Calculated properties

[DFT-r2SCAN] fcc Ir Σ11 (113)[1-10] symmetric tilt grain boundary containing Hf solute, 0.86 nm² per solute atom (remark: not checked against measurements): solute energy at the most stable free-surface site on either side of the fracture, relative to substitutional solution in bulk Ir (negative = segregates) = -0.32 eV
[LDA on r2SCAN+rVV10 geometries] unsupported (100) nanosheet comprising 6 cationic layers of antipolar Pbca-HfO2, clean surfaces, biaxial strain ε = -3%, indices of the 10.0 × 5.2 × 5.0 Å bulk cell (remark: not checked against measurements; it may have no barrier to the lower form; only metastable): magnitude of the vacuum-level step across the film = 0.04 eV
[rev-vdW-DF2//r2SCAN+rVV10] InN (10-10) surface, otherwise clean, reaction Ga(CH3)3(g) + NH2* → NH(Ga(CH3)2)* + CH4(g) (exchange with a surface group; the two bonds swap partners) at a surface In atom, H* on an N next to the site, 1.61 nm² cell (remark: not checked against measurements; a barrierless path may exist; a higher saddle may lie on the way; a lower path may exist; the surface rearranged as it relaxed): barrier height referenced to the adsorbed state = 2.20 eV, apparent activation energy (TS relative to the separated reactants) = 0.58 eV, activation energy of the reverse reaction starting from the adsorbed products = 1.58 eV
[r2SCAN on HSE06 geometries] α-Al2O3 in R-3c, C on O's site next to Mg on Al's site, charge 0, spin 1/2, about C1 symmetry, nucleus: Al with 5 O at 1.79 to 2.06 Å and 1 C at 2.00 Å, 2.0 Å from the atom with the most spin: spin-up minus spin-down electron count in the atom's Voronoi cell = 0.024 electrons
[HSE06 on r2SCAN geometries] amorphous In-Ga-O with In:Ga = 1:2, H atom (of a hydroxyl; nearest O at 1.000 and 1.64 Å; its O has Ga at 1.96 Å (which has 5 O), In at 2.17 Å (6 O), In at 2.64 Å (7 O)) at an O vacancy holding two H (charge +2; as one H on metal and a hydroxyl; the missing O was bonded to 1 In and 2 Ga; nearest metals Ga at 1.9 Å, In at 2.2 Å, Ga at 2.5 Å, Ga at 2.8 Å and Ga at 3.6 Å) (remark: such values missed their lab check, which had only other elements; a learned potential made the glass): electric quadrupole coupling constant C_Q of the ²H nucleus = 0.190 MHz, quadrupole asymmetry parameter η = 0.12
[r2SCAN+rVV10] unsupported (112) nanosheet comprising 8 cationic layers of t-Hf0.5Zr0.5O2 (P42/nmc), cations ordered in alternating Hf and Zr planes, 1 NH3 added to each face of the 37 Å² surface cell, Miller indices for a 3.6 × 3.6 × 5.2 Å cell (remark: not checked against measurements; it may have no barrier to the lower form; sensitive to the arrangement of H; only metastable): cation interlayer relaxation Δd_7,8 vs. bulk (counted from the higher-E_vac surface) = -8.3 %
[HSE06 on r2SCAN geometries] amorphous In-Ga-Zn-O (In:Ga:Zn = 1:4:1), Ga atom (bonded to 5 O; 2.58 Å from the defect) at an O vacancy holding two H (charge +2; as one H on metal and a hydroxyl; the missing O was bonded to 1 In, 1 Ga and 1 Zn; nearest metals Ga at 2.1 Å, Zn at 2.2 Å, In at 2.7 Å, Ga at 2.8 Å and Zn at 3.1 Å) (remark: such values missed their lab check; a learned potential made the glass): ⁷¹Ga quadrupole coupling constant (C_Q) = 11.7 MHz
[DFT-PBEsol] Zr3Al in Pm-3m, randomly placed Al atoms on Zr sites, 5.8 per 100 lattice sites, or 8% of the Zr sites: shortest Al–Al distance = 2.93 Å, smallest separation between any aluminum atom and its nearest zirconium neighbour = 2.88 Å, shortest Zr–Zr distance = 2.93 Å
[DFT-r2SCAN] hexagonal TaN in P-62m, hexagonal, W_i: W Bader charge = -0.18 e, W magnetic moment = 0 μ_B, relaxation volume = 22.4 Å3, closest W-N contact = 2.15 Å, closest W-Ta contact = 2.35 Å
[RPBE] zirconium diffusion along the Σ5 (210)[001] symmetric tilt grain boundary in fcc rhodium (remark: the same calculation in r2SCAN missed its lab check): segregation energy referenced to the solute's lowest-energy site in bulk Rh (negative values favor segregation) = -0.57 eV
[HSE06 on r2SCAN geometries] amorphous In-Ga-Zn-O (In:Ga:Zn = 3:1:1), O atom (bonded to 2 In and 2 Ga; to 1 In and 2 Ga without the defect; 3.38 Å from the defect) at interstitial H (charge -1; as a hydroxyl; nearest metals Zn at 2.5 Å, In at 2.6 Å, In at 2.6 Å, Ga at 2.6 Å and In at 2.9 Å) (remark: such values missed their lab check; a learned potential made the glass; metals trap two of the electrons, and in HSE06 such forms are almost never as stable as charge +1; includes a lasting rearrangement of the glass; the sign means little, as η is near 1): ¹⁷O quadrupole coupling constant (C_Q) = 4.19 MHz
[r2SCAN+rVV10] pristine wurtzite ZnO(10-10), etch step SOCl2(g) → Cl (on 2 Zn) + SOCl (on 1 O and 1 Zn), with the surface's Zn-O formed, and Zn-O parted (SOCl2 breaking its S-Cl bond), 1.34 nm² slab model: slab valence band maximum (VBM) including surface states, relative to vacuum, before reaction = -5.91 eV, vacuum-aligned LUMO level of the starting slab = -4.68 eV
[HSE06 (partly with r2SCAN force constants) + T-matrix and Boltzmann transport] cubic BAs in F-43m, cubic, Fe_i, q = +1, S = 3/2, without phonon–carrier scattering, n_def = 1×10²⁰ cm⁻³ (remark: the same calculation in r2SCAN missed its lab check on dopants that give free carriers; leaves out scattering by the defect's spin or reorientation; rough, as its electronic state depends on the k-points): κL (300 K, massless defect, IFC perturbation only) = 153 W/(m·K)
[HISS] O vacancy with added H and F near the interface of SiO2 on the polar faces of 4H-SiC, in a-SiO2 0.9 Å from interface 1, the Si-face 4H-SiC(0001)/a-SiO2 interface (remark: one site in one model; its depth differs with its charge; not checked against measurements): passivation reaction energy (negative if exothermic) exchanging atoms with H2 molecules and F2 molecules (Fermi level at mid-gap of 4H-SiC) = -4.16 eV, passivation reaction energy (negative if exothermic) from HF (Fermi level at mid-gap of 4H-SiC) = -1.12 eV
[binary-encounter-Bethe (BEB) theory on G0W0 levels//ωB97X-D3(BJ)] gaseous SnMe2(vinyl), name: dimethyl(vinyl)tin (remark: this method missed its lab check): peak electron-impact TICS = 16.6 Å²
[DFT-r2SCAN] 4H-SiC, B_Si–O_i, 4H polytype, charge 0, C1 but nearly Cs symmetry, atom: the defect's O, with 1 B and 1 C as neighbours: Einstein wavenumber ν̃_E in the stiffest direction with the remaining atoms held fixed = 923 1/cm, middle principal Einstein frequency of the atom with the rest of the lattice held fixed = 513 1/cm, Einstein wavenumber along the softest principal axis (all other atoms fixed) = 211 1/cm